Computed values

Crystal & Symmetry & Case & Functional & Remark & Result \\
\hline
surface dissociation step SiHCl$_{2}$* + * → SiHCl* + Cl* on Co/Si-terminated CoSi(100) & - & - & r2SCAN+rVV10//rev-vdW-DF2 & not checked against measurements; the slab's lower magnetic state isn't used & reaction energy with each species adsorbed separately 0.16 eV \\
(001) facet of SnF$_{4}$ & - & reaction Sn(CH3)2* + 2 F* → Sn vacancy + SnF2(CH3)2(g) at a top Sn atom (originally bonded to 6 F), 1.65 nm² surface cell & rev-vdW-DF2//r2SCAN+rVV10 & not checked against measurements; a state may be metastable & E$_{des}$ of the etch product 2.27 eV \\
rutile TiO2 with 1 Pb for Ti and 1 O vacancy in 8 formula units & - & lowest arrangement found, stress-free, space group Cm, the ideal rutile cell's axes a ≤ b & DFT-PBEsol & the same calculation in r2SCAN+rVV10 missed its lab check; the rutile cell is partly reconstructed; the cell is polar, so this may be a frozen ferroelectric's response; undoped rutile TiO2 comes out much too soft & frequency of the soft mode polarized along a 126 1/cm; polar soft-mode frequency ω$_{SM}$ along b 126 1/cm; soft-mode frequency ω$_{s}$ in the c direction 149 1/cm; relative contribution of the soft mode to the lattice dielectric constant along a 0.14; relative contribution of the soft mode to the lattice dielectric constant along b 0.14; relative contribution of the soft mode to the lattice dielectric constant along c 0.54 \\
the gas-phase reaction SnH3(NMe2) → SnH3 + NMe2 & - & - & a collision-limit estimate on CCSD(T)//PBE0-D3(BJ) & not checked against measurements & log10 of the upper limit to the high-pressure-limit rate constant (s⁻¹) at 200 °C -9.7; log10 of the upper limit to the high-pressure-limit rate constant (s⁻¹) at 300 °C -4.8; log10 of the upper limit to the high-pressure-limit rate constant (s⁻¹) at 400 °C -1.4 \\
H adatom on the Si-terminated CoSi$_{2}$(111) surface & - & hydrogen overlayer of 10.1 atoms/nm² (5 per cell), most loosely bound atom at its most stable binding site, others left adsorbed & rev-vdW-DF2 & - & ν$_{min}$(H) (lowest of 3 modes, fixed host) 573 1/cm; H vib. freq. (fixed host, 2nd highest of 3 modes) 610 1/cm; largest of the three hydrogen vibration frequencies in the rigid-lattice approximation 2009 1/cm \\
InGaZnO$_{4}$ (IGZO) & #10 & W–vacancy complex (WIn–VIn), ordered-cation model, ground-state structure for each q & DD-r2SCAN & the supercell may bias an open shell's anisotropy; not checked against measurements & strain derivative of the defect formation energy, dE_f/dε, for biaxial tension in the (001) plane, q = +1, E$_{F}$ at the VBM 231 meV/%; dE^f/dε under [100] uniaxial tension, charge state +1, E$_{F}$ = E$_{V}$ 62 meV/% \\
In-Ga-Zn oxide (amorphous, 3:1:2 metal atomic ratio) & - & O atom (bonded to 1 In, 1 Ga and 2 Zn; 3.65 Å from the defect) at interstitial H (charge -1; as a hydroxyl; nearest metals Zn at 2.4 Å, Zn at 2.4 Å, In at 2.6 Å, In at 2.7 Å and In at 2.9 Å) & HSE06 on r2SCAN geometries & such values missed their lab check; a learned potential made the glass; the structure isn't a minimum in HSE06; it may ionize in a larger cell; metals trap two of the electrons, and in HSE06 such forms are almost never as stable as charge +1; includes a lasting rearrangement of the glass & C_Q (e²qQ/h) of ¹⁷O 3.36 MHz \\
dissociative electron attachment to gas-phase SeOBr yielding SeBr⁻ + O & - & - & r2SCAN-D4//ωB97X-D3(BJ) & not checked against measurements & thermodynamic threshold (T = 0 K) 1.78 eV \\
surface dissociation step CHNH* + * → CNH* + H* on Si/Ti-terminated Ti$_{5}$Si$_{3}$(0001) & - & - & rev-vdW-DF2 & not checked against measurements; the program warned about an electronic state & reaction energy with each species adsorbed separately -0.60 eV \\
In-Ga-Zn oxide (amorphous, 1:3:6 metal atomic ratio) & - & Zn atom (neighbours O at 1.93, 1.95, 2.01 and 2.07 Å; nearest metal Zn at 3.09 Å; 4.46 Å from the defect) at an O vacancy (charge +1; the missing O was bonded to 1 In, 1 Ga and 2 Zn; nearest metals Ga at 1.8 Å, In at 2.0 Å, Zn at 2.1 Å, Zn at 2.1 Å and Zn at 3.5 Å) & HSE06 on r2SCAN geometries & not checked against measurements; a learned potential made the glass; the isotropic part lacks core polarization; this form is never the stable one in HSE06 & isotropic part of the ⁶⁷Zn hyperfine interaction 13.6 MHz; principal ⁶⁷Zn hyperfine coupling constant of smallest magnitude 12.7 MHz; ⁶⁷Zn HFC tensor principal value of intermediate magnitude 12.8 MHz; largest-magnitude principal value of the ⁶⁷Zn hyperfine tensor 15.5 MHz \\
hydrogen interstitial (H_i) in amorphous In-Ga oxide with In:Ga = 1:1 & - & 180-atom model no. 6, E$_{F}$ = E$_{CBM}$, chemical potential from ½H$_{2}$ & DFT-HSE06 & a learned potential made the glass; not checked against measurements; includes a lasting rearrangement of the glass & formation energy of a hydroxyl with two nearby trapped electrons at the most stable site in charge state -1 0.38 eV \\
O-deficient, Ga-doped monoclinic Hf$_{0.5}$Zr$_{0.5}$O$_{2}$ (P21/c), 12.5% of cation sites holding Ga and 3.12% of O sites empty for charge neutrality & - & stress-free, Hf$_{14}$Zr$_{14}$Ga$_{4}$O$_{62}$ SQS supercell, one configuration & r2SCAN+rVV10 & - & Q$_{Bader}$(Ga), mean 2.01 e; Q$_{Bader}$(Hf), mean 2.72 e; Q$_{Bader}$(Zr), mean 2.67 e; Q$_{Bader}$(O), mean -1.35 e \\
4H-SiC (P63mc) with Sb on 2.08% of the C sites (1.0×10²¹ cm⁻³) & - & periodic array of neutral dopants, site beside 4 Si (hexagonal), at the undoped r2SCAN lattice, a competing form, moved to the site beside 4 Si (quasi-cubic), site symmetry 3m & DFT-r2SCAN & not checked against measurements & energy with respect to the energetically favoured geometry of site symmetry 3m 0.07 eV; average bond length around Sb 2.319 Å; minimum nearest-neighbour distance of Sb 2.318 Å; maximum nearest-neighbour distance of Sb 2.320 Å; distance of Sb from the ideal lattice position 0.04 Å \\
the aqueous cleavage of the Si-N bond of Si(NH2)2F-NH2 (a cluster model of silicon nitride) by OH⁻ & - & 3 further explicit waters, etchant at 1 mol/L, associative path & LC-ωPBE-D3(BJ)/SMD//B3LYP-D4 & this method missed its lab check & free energy of the pre-reaction complex with respect to the isolated reactants at 25 °C 34.4 kJ mol⁻¹; G$_{rel}$ of the Si–O bond-forming, H-transfer transition state TS1 (25 °C, zero at separated reactants) 70.9 kJ mol⁻¹; free energy of intermediate 1 (adduct) at 25 °C with respect to the separated reactants 8.6 kJ mol⁻¹; relative free energy of the second transition structure (H transfer) at 25 °C, with the sum of the isolated reactants set to zero 9.7 kJ mol⁻¹; G(INT2, adduct) − G(separated reactants) at 25 °C -0.1 kJ mol⁻¹; relative free energy ΔG of the adduct INT3 at 25 °C with the separated reactants as reference -1.6 kJ mol⁻¹ \\
OSG network (SiCOH) of composition Si$_{32}$C$_{16}$O$_{48}$H$_{32}$ whose bridging units are 25% CH$_{2}$ & - & one Xe atom & r2SCAN on r2SCAN+rVV10 geometries & not checked against measurements; the glass is a bond-switching model & gas permeation barrier, taken as the maximum insertion energy along the easiest path through the glass with respect to the free gas (median of 5 supercells) 1.81 eV; median of E$_{TS}$ − E$_{min}$ for diffusion over 5 cells (TS: highest point of the easiest path through the glass, min: lowest-energy site) 1.66 eV \\
gas-phase dissociative ionization e⁻ + YH(OMe)2 → YH(OMe) + OCH3⁺ (rearranged) + 2 e⁻ & - & - & r2SCAN-D4//ωB97X-D3(BJ) & not checked against measurements & thermodynamic threshold (T = 0 K) 12.13 eV \\